K2ThS3 [C2/m], temperature: 600, carriers: electrons, doping: 19 by AMSET, without screening, in r2SCAN with spin-orbit coupling → mobility of electrons at 600 K by AMSET 2 cm²/(V s), Seebeck coefficient with 10¹⁹ electrons per cm³ at 600 K by AMSET -456 μV/K, peak power factor with electrons at 600 K by AMSET 2.9 μW/(cm K²)
Cu2ZnSiSe3S [Cm] by r2SCANh → calculated least direct gap 1.71 eV, calculated band gap with spin-orbit coupling 1.68 eV, density 5.02 g/cm³, energy above competing phases 11 meV/atom